PBEsol on r²SCAN+rVV10 geometries run on Al_Zr + V_O complex at the (010)-plane 180° domain wall in Pca2₁ orthorhombic ZrO₂, opposite sign of tetragonal distortion in the two domains, no polar-layer offset, local Pbca structure, defect of charge +1 at fractional coordinates (0, 0, 0) and (-0.25, -0.25, -0.25) of the paraelectric parent, 3-coordinated oxygen site, wall area 54 Å² per defect (remark: not checked against measurements; the defect partly reverses its neighbours; the defect changes its form as the wall passes; uncorrected for its images' field, which can attract the wall) finished: size of its energy difference between the two domains = 0.313 eV